Computed values

formula	space group	method	remark	energy of mixing from PtCd2 and PtGa2 in the Fm-3m structure [meV/atom]
PtCdGa	F-43m	DFT-PBEsol	doubtful	60.81